{"formula": "ruthenium monoaluminide", "sg": "Pm-3m", "case": "N interstitial paired with a vacancy on the Ru sublattice", "xc": "r²SCAN", "remark": "not checked against measurements", "formation energy relative to that of N's most stable site (extreme Ru-rich limit, where a native defect costs no energy) [eV]": 1.69, "formation energy relative to that of N's most stable site (extreme Al-rich limit, where a native defect costs no energy) [eV]": 0.74, "formation energy relative to that of N's most stable site (chemical potentials midway between their two extremes) [eV]": 1.21}